Simulation summary

Calculations on IrCuGa3 [P3m1] with r²SCAN yield a calculated band gap of 0.00 eV.

Calculations on Cs2In2SiP4 [Ibam] with r2SCAN+rVV10 yield a volume of 28.4 Å³ per atom.

With r²SCAN, we obtain for the (100) surface of Na3PbNb4O12 [Im-3] a surface energy of 1.07 J/m².

With r2SCAN+rVV10, with faces that a learned potential relaxed and DFT didn't, we obtain for Na2Pd5AlI2Cl2 [I4/mmm] (face: (0 0 1)) a formation energy of a 5 nm particle, from slabs that a learned potential relaxed and DFT didn't of -0.893 eV per atom.

Calculations on the (102) surface of ordered HfGe1.5Si0.5 [Amm2] with r²SCAN (remark: on the Si side of (102), next to Ge, Hf and Si) yield an energy of H2's fragments side by side in r2SCAN of 0.22 eV.

With r²SCAN, we obtain for Ca15Eu(O2)16 [Cm] a density of 3.62 g/cm³, an energy above competing phases of 114 meV/atom and a cohesive energy of 4.67 eV/atom.

Calculations on the (2-11) surface of Na3CdSbO5 [P-1] with r²SCAN yield a surface energy of 0.92 J/m².

With HSE06, we obtain for calcium metaphosphate (CaP2O6) [C2/c] a calculated band gap of 7.74 eV.